Calculated properties

We ran r²SCAN on the Cd_Al defect (site 6 of 7) in Al7As2P5 [#8] (1 of 21 replaced) and found that its lattice constant a is 17.14 angstrom, its lattice parameter b is 3.918 angstrom, its c-axis length is 9.624 angstrom, its mean dopant-site bond length (CN = 4) is 2.536 angstrom and its ΔV_atom/V_atom is 0.970 %.

When the Bi_Sn defect (site 2 of 3) in HfS5Se3Sn3 [#6] (1 of 9 replaced) is calculated with r²SCAN+D3(BJ), the lattice constant a is 8.845 angstrom, the lattice parameter b is 3.729 angstrom, the c-axis length is 8.910 angstrom, the mean dopant-site bond length (CN = 6) is 2.751 angstrom and the ΔV_atom/V_atom is 0.563 %.